Simulation summary

| compound | space group | case | method | remark | ΔE vs. C2 order [meV/atom] |
|---|---|---|---|---|---|
| HgZn₂Cd₂STe₄ | P1 | P1 chemical order, 67% hetero-pairs | WC | doubtful: it includes the strain energy of another functional's geometry | -0.558 |
| ZrTiN₂ | C2/m | - | HSE06 | doubtful: it includes the strain energy of another functional's geometry | -12.07 |
| Cu2Ga2STe3 | P1 | P1 order with 50% unlike pairs | r2SCAN | - | -0.037 |
| NbWCu2Al4 | C222 | C222 order | HSE12s | doubtful: it includes the strain energy of another functional's geometry | -1.288 |
| Zn₂Si₂PSb₂As | P1 | P1 chemical order, 67% hetero-pairs | HSE06 | - | -24.65 |
| Mg₂Cd₂TeSe₃ | Pm | - | r2SCAN+D3(BJ)-ATM | doubtful: it includes the strain energy of another functional's geometry | 1.144 |
| La2Co2PbGe3Si2 | Cm | - | HSE06 | doubtful: it includes the strain energy of another functional's geometry | -1.276 |
| SrAu₂GeS₂Se₂ | P2₁2₁2 | P21212 chemical order, 46% hetero-pairs | HSE12s | doubtful: it includes the strain energy of another functional's geometry | -21.42 |
| B₅P₂AsSb₂ | P1 | P1 chemical order, 44% hetero-pairs | r2SCAN | - | 7.261 |
| Ag2Ga2STe3 | P1 | P1 order with 67% unlike pairs | r2SCAN | - | 0.003 |
| Cu2ZnSnS2Se2 | P1 | P1 order with 50% unlike pairs | r2SCAN | - | 5.222 |
| Ag₂Al₂STe₃ | P1 | P1 chemical order, 50% hetero-pairs | PBEsol0 | doubtful: it includes the strain energy of another functional's geometry | 0.034 |
| Hf₄TeSe₃ | Cc | Cc chemical order, 38% hetero-pairs | HSE06 | doubtful: it includes the strain energy of another functional's geometry | -10.52 |
| GaAlBAs₂P | P2₁ | - | r2SCAN | - | -0.396 |
| Li₂Al₂SeS₃ | Fmm2 | P1 chemical order, 67% hetero-pairs | PET-OMAD-S (machine-learned potential) | - | 16.98 |
| Cu₂CdGeSe₂Te₂ | P1 | P1 chemical order, 50% hetero-pairs | AM05 | doubtful: it includes the strain energy of another functional's geometry | 59.63 |